{"compound": "lone platinum (Pt) atom on free-standing pristine monolayer h-BN, lattice stretched 4% in both in-plane directions", "method": "HSE06+rVV10 on r2SCAN+rVV10 geometries", "remark": "the same calculation in r2SCAN+rVV10 missed its lab check", "binding energy (at its deepest site, against the free atom, positive if bound) [eV]": 1.84, "energy relative to the free atom (at the transition state for passing through) [eV]": 3.02}
{"compound": "single Hf adatom on suspended graphene containing a divacancy with its 4 edge atoms alternately replaced by N and O", "method": "r2SCAN+rVV10", "remark": "this method missed its lab check", "binding energy (at its deepest site, against the free atom, positive if bound) [eV]": 8.04, "energy relative to the free atom (at the transition state for passing through) [eV]": -5.16, "energy relative to bulk Hf (at its deepest site) [eV]": -1.36, "energy relative to bulk Hf (at the transition state for passing through) [eV]": 1.52, "energy relative to an adatom on the pristine sheet (at its deepest site) [eV]": -6.40, "energy relative to an adatom on the pristine sheet (at the transition state for passing through) [eV]": -3.52}
{"compound": "Cu", "space_group": "Fm3̄m, no. 225", "system": "Al-O pair (Al on Cu's site and interstitial O), supercell size: 108 sites", "method": "RPBE on rescaled r2SCAN geometries", "remark": "not checked against measurements", "binding energy (of the most stable configuration found, positive if they attract) [eV]": 0.693}
{"compound": "Ni single atom on defective free-standing 1H-MoSe₂ monolayer with a four-atom vacancy (1 Mo + 3 neighbouring Se) cut from the upper side", "method": "RPBE on r2SCAN+rVV10 geometries", "remark": "the same calculation in r2SCAN+rVV10 missed its lab check", "binding energy (at its deepest site, against the free atom, positive if bound) [eV]": 4.45, "energy relative to an adatom on the pristine sheet (at its deepest site) [eV]": -2.19}
{"compound": "lone chromium (Cr) atom on free-standing pristine monolayer h-BN, lattice stretched 4% in both in-plane directions", "method": "HSE06+rVV10 on r2SCAN+rVV10 geometries", "remark": "the same calculation in r2SCAN+rVV10 missed its lab check", "binding energy (at its deepest site, against the free atom, positive if bound) [eV]": 0.22, "energy relative to the free atom (at the transition state for passing through) [eV]": 4.72}
{"compound": "one Cr atom on free-standing monolayer 1H-MoS2 with a 21.8° tilt boundary of pentagons and heptagons, with S-S bonds", "method": "rev-vdW-DF2 on r2SCAN+rVV10 geometries", "remark": "the same calculation in r2SCAN+rVV10 missed its lab check", "binding energy (at its deepest site, against the free atom, positive if bound) [eV]": 5.02, "energy relative to the free atom (at the transition state for passing through) [eV]": -3.54, "energy relative to an adatom on the pristine sheet (at its deepest site) [eV]": -3.64, "energy relative to an adatom on the pristine sheet (at the transition state for passing through) [eV]": -2.15}
{"compound": "single Pt atom on freestanding graphene with a H-terminated four-atom hole (one C and its three neighbours), one H on each of 6 rim atoms", "method": "RPBE on r2SCAN+rVV10 geometries", "remark": "the same calculation in r2SCAN+rVV10 missed its lab check", "binding energy (at its deepest site, against the free atom, positive if bound) [eV]": 2.50, "energy relative to an adatom on the pristine sheet (at its deepest site) [eV]": -1.41}
{"compound": "one Cr atom on free-standing monolayer 1H-MoTe2 with two Te vacancies, one in each face and as close as they can be", "method": "rev-vdW-DF2 on r2SCAN+rVV10 geometries", "remark": "the same calculation in r2SCAN+rVV10 missed its lab check", "binding energy (at its deepest site, against the free atom, positive if bound) [eV]": 2.52, "energy relative to the free atom (at the transition state for passing through) [eV]": -1.91, "energy relative to an adatom on the pristine sheet (at its deepest site) [eV]": -1.42, "energy relative to an adatom on the pristine sheet (at the transition state for passing through) [eV]": -0.81}
{"compound": "one Al atom on a free-standing graphene monolayer with a divacancy and 4 substitutional N at its rim", "method": "HSE06+rVV10 on r2SCAN+rVV10 geometries", "remark": "the same calculation in r2SCAN+rVV10 missed its lab check", "binding energy (at its deepest site, against the free atom, positive if bound) [eV]": 8.02, "energy relative to an adatom on the pristine sheet (at its deepest site) [eV]": -6.88}
{"compound": "one Sn atom on free-standing single-layer h-BN with a tetravacancy (one N and its three neighbours) having 6 H-terminated rim atoms, one H each", "method": "RPBE on r2SCAN+rVV10 geometries", "remark": "the same calculation in r2SCAN+rVV10 missed its lab check", "binding energy (at its deepest site, against the free atom, positive if bound) [eV]": 0.22, "energy relative to the free atom (at the transition state for passing through) [eV]": 1.81, "energy relative to an adatom on the pristine sheet (at its deepest site) [eV]": -0.17, "energy relative to an adatom on the pristine sheet (at the transition state for passing through) [eV]": 1.85}
{"compound": "lone Ti atom on free-standing graphene with a V3 trivacancy", "method": "RPBE on r2SCAN+rVV10 geometries", "remark": "the same calculation in r2SCAN+rVV10 missed its lab check", "binding energy (at its deepest site, against the free atom, positive if bound) [eV]": 7.34, "energy relative to an adatom on the pristine sheet (at its deepest site) [eV]": -6.21}
{"compound": "1H-MoSe₂ monolayer, free-standing, with one top-side Se point vacancy and one Mn atom", "method": "HSE06+rVV10 on r2SCAN+rVV10 geometries", "remark": "the same calculation in r2SCAN+rVV10 missed its lab check", "binding energy (at its deepest site, against the free atom, positive if bound) [eV]": 3.41, "energy relative to the free atom (at the transition state for passing through) [eV]": 0.52, "energy relative to an adatom on the pristine sheet (at its deepest site) [eV]": -2.74, "energy relative to an adatom on the pristine sheet (at the transition state for passing through) [eV]": 1.20}
{"compound": "Co", "space_group": "Fm3̄m, no. 225", "system": "O-O pair (interstitial O), 108-site supercell, pair separation 3.66 Å, 1 common host neighbor, each O coordinated by 6 Co", "method": "RPBE on rescaled r2SCAN geometries", "remark": "not checked against measurements", "binding energy (positive if they attract) [eV]": -0.100}
{"compound": "one Cu atom on free-standing pristine monolayer 1H-WSe₂, at 2% biaxial tension", "method": "RPBE on r2SCAN+rVV10 geometries", "remark": "the same calculation in r2SCAN+rVV10 missed its lab check", "binding energy (at its deepest site, against the free atom, positive if bound) [eV]": 0.37, "energy relative to the free atom (at the transition state for passing through) [eV]": 1.47}
{"compound": "single Ca atom on freestanding monolayer h-BN with a single B vacancy whose 3 rim atoms are exchanged for O", "method": "rev-vdW-DF2 on r2SCAN+rVV10 geometries", "remark": "the same calculation in r2SCAN+rVV10 missed its lab check", "binding energy (at its deepest site, against the free atom, positive if bound) [eV]": 0.68, "energy relative to the free atom (at the transition state for passing through) [eV]": 2.02, "energy relative to an adatom on the pristine sheet (at its deepest site) [eV]": -0.48, "energy relative to an adatom on the pristine sheet (at the transition state for passing through) [eV]": 2.23}
{"compound": "isolated Ir atom on defective free-standing ML 1T-PtSe₂ (one V_Se, upper Se sublayer)", "method": "r2SCAN+rVV10", "remark": "this method missed its lab check", "binding energy (at its deepest site, against the free atom, positive if bound) [eV]": 5.72, "energy relative to bulk Ir (at its deepest site) [eV]": 1.87, "energy relative to an adatom on the pristine sheet (at its deepest site) [eV]": -1.89}
{"compound": "single Ta adatom on free-standing monolayer h-BN with an H-terminated six-atom ring vacancy (6 rim atoms, one H each)", "method": "HSE06+rVV10 on r2SCAN+rVV10 geometries", "remark": "the same calculation in r2SCAN+rVV10 missed its lab check; a lower state that displaces an atom of the sheet isn't counted", "binding energy (at its deepest site, against the free atom, positive if bound) [eV]": 1.43, "energy relative to an adatom on the pristine sheet (at its deepest site) [eV]": -0.75}
{"compound": "isolated Li atom on free-standing Stone-Wales-defected graphene", "method": "rev-vdW-DF2 on r2SCAN+rVV10 geometries", "remark": "the same calculation in r2SCAN+rVV10 missed its lab check", "binding energy (at its deepest site, against the free atom, positive if bound) [eV]": 1.69, "energy relative to the free atom (at the transition state for passing through) [eV]": 1.60, "energy relative to an adatom on the pristine sheet (at its deepest site) [eV]": -0.38, "energy relative to an adatom on the pristine sheet (at the transition state for passing through) [eV]": 2.91}
{"compound": "lone antimony atom on a free-standing one-layer 1H-MoS₂ membrane with a small pore of two neighbouring missing S columns", "method": "r2SCAN+rVV10", "remark": "this method missed its lab check", "binding energy (at its deepest site, against the free atom, positive if bound) [eV]": 3.29, "energy relative to the free atom (at the transition state for passing through) [eV]": -0.63, "energy relative to bulk Sb (at its deepest site) [eV]": -0.50, "energy relative to bulk Sb (at the transition state for passing through) [eV]": 2.16, "energy relative to an adatom on the pristine sheet (at its deepest site) [eV]": -3.01, "energy relative to an adatom on the pristine sheet (at the transition state for passing through) [eV]": -0.36}
{"compound": "one Al atom on a substrate-free GaS single layer with an isolated S vacancy in the uppermost S plane", "method": "HSE06+rVV10 on r2SCAN+rVV10 geometries", "remark": "the same calculation in r2SCAN+rVV10 missed its lab check; a lower state that displaces an atom of the sheet isn't counted", "binding energy (at its deepest site, against the free atom, positive if bound) [eV]": 2.31, "energy relative to an adatom on the pristine sheet (at its deepest site) [eV]": -1.42}
{"compound": "one S atom on defective freestanding ML h-BN (single V_N)", "system": "the relaxed defect's two sides differ, and one is called the upper", "method": "RPBE-D3(0) on r2SCAN+rVV10 geometries", "remark": "barely checked against measurements", "binding energy (at its deepest site, against the free atom, positive if bound) [eV]": 5.57, "energy relative to an adatom on the pristine sheet (at its deepest site) [eV]": -4.85}
{"compound": "one Ag atom on free-standing pristine monolayer 1H-MoS₂, at 6% biaxial tension", "method": "rev-vdW-DF2 on r2SCAN+rVV10 geometries", "remark": "the same calculation in r2SCAN+rVV10 missed its lab check", "binding energy (at its deepest site, against the free atom, positive if bound) [eV]": 0.99, "energy relative to the free atom (at the transition state for passing through) [eV]": 1.47}
{"compound": "single Re atom on defective monolayer h-BN (free-standing, single N vacancy)", "method": "rev-vdW-DF2 on r2SCAN+rVV10 geometries", "remark": "the same calculation in r2SCAN+rVV10 missed its lab check; a second code binds it more weakly", "binding energy (at its deepest site, against the free atom, positive if bound) [eV]": 5.57, "energy relative to the free atom (at the transition state for passing through) [eV]": -1.88}
{"compound": "one Sn atom on free-standing monolayer 1H-MoS2 with Nb in place of one Mo", "method": "r2SCAN+rVV10", "remark": "this method missed its lab check", "binding energy (at its deepest site, against the free atom, positive if bound) [eV]": 2.66, "energy relative to the free atom (at the transition state for passing through) [eV]": 4.08, "energy relative to bulk Sn (at its deepest site) [eV]": 0.73, "energy relative to bulk Sn (at the transition state for passing through) [eV]": 7.47, "energy relative to an adatom on the pristine sheet (at its deepest site) [eV]": -1.48, "energy relative to an adatom on the pristine sheet (at the transition state for passing through) [eV]": 5.27}
{"compound": "one Br atom on free-standing monolayer h-BN with a four-atom hole (one N and its three neighbours) whose 6 rim atoms are replaced by O", "method": "HSE06-D3(BJ) on r2SCAN+rVV10 geometries", "remark": "barely checked against measurements; a site away from the opening is lower", "binding energy (at its deepest site, against the free atom, positive if bound) [eV]": 0.26, "energy relative to ½ Br2 (at its deepest site) [eV]": 0.89, "energy relative to an adatom on the pristine sheet (at its deepest site) [eV]": 0.17}
{"compound": "one Rh atom on free-standing monolayer h-BN with a single B vacancy whose 3 rim atoms are replaced by O", "method": "HSE06+rVV10 on r2SCAN+rVV10 geometries", "remark": "the same calculation in r2SCAN+rVV10 missed its lab check", "binding energy (at its deepest site, against the free atom, positive if bound) [eV]": 0.98, "energy relative to the free atom (at the transition state for passing through) [eV]": 0.97, "energy relative to an adatom on the pristine sheet (at its deepest site) [eV]": -0.03, "energy relative to an adatom on the pristine sheet (at the transition state for passing through) [eV]": 1.93}
{"compound": "single Mg atom on suspended h-BN monolayer with a tetravacancy centred on one N whose 6 edge atoms are substituted by O", "method": "RPBE on r2SCAN+rVV10 geometries", "remark": "the same calculation in r2SCAN+rVV10 missed its lab check", "binding energy (at its deepest site, against the free atom, positive if bound) [eV]": -0.05, "energy relative to an adatom on the pristine sheet (at its deepest site) [eV]": 0.00}
{"compound": "Ir", "space_group": "Fm3̄m, no. 225", "system": "N-N pair (interstitial N), 108-site cell, pair separation 2.21 Å, 2 common host neighbours, 4 Ir neighbours for each N", "method": "RPBE on rescaled r2SCAN geometries", "remark": "not checked against measurements; the interaction reaches far, so further shells and periodic images may matter", "binding energy (positive if they attract) [eV]": -0.442}
{"compound": "individual Ru atom on a free-standing 1H-MoSe₂ membrane with a hole of one Mo atom and the six Se atoms bonded to it", "method": "RPBE on r2SCAN+rVV10 geometries", "remark": "the same calculation in r2SCAN+rVV10 missed its lab check; includes a lasting relaxation of the sheet; the empty opening is metastable; a lower state that displaces an atom of the sheet isn't counted", "binding energy (at its deepest site, against the free atom, positive if bound) [eV]": 6.44, "energy relative to an adatom on the pristine sheet (at its deepest site) [eV]": -4.53}
{"compound": "Mo", "space_group": "Im3̄m, no. 229", "system": "Al-N pair (Al on Mo's site and interstitial N), supercell size: 108 sites", "method": "RPBE on rescaled r2SCAN geometries", "remark": "not checked against measurements; the interaction reaches far, so further shells and periodic images may matter", "binding energy (of the most stable configuration found, positive if they attract) [eV]": 0.589}
{"compound": "one zinc atom on an unsupported hexagonal BN monolayer with a 21.8° tilt boundary of five- and seven-membered rings, with N-N bonds", "method": "rev-vdW-DF2 on r2SCAN+rVV10 geometries", "remark": "the same calculation in r2SCAN+rVV10 missed its lab check", "binding energy (at its deepest site, against the free atom, positive if bound) [eV]": 0.16, "energy relative to the free atom (at the transition state for passing through) [eV]": 3.19, "energy relative to an adatom on the pristine sheet (at its deepest site) [eV]": -0.04, "energy relative to an adatom on the pristine sheet (at the transition state for passing through) [eV]": 3.31}
{"compound": "one Cs atom on free-standing monolayer graphene with a single-hexagon pore of six missing atoms", "method": "RPBE on r2SCAN+rVV10 geometries", "remark": "the same calculation in r2SCAN+rVV10 missed its lab check", "binding energy (at its deepest site, against the free atom, positive if bound) [eV]": 2.73, "energy relative to the free atom (at the transition state for passing through) [eV]": -2.04, "energy relative to an adatom on the pristine sheet (at its deepest site) [eV]": -1.63, "energy relative to an adatom on the pristine sheet (at the transition state for passing through) [eV]": -0.95}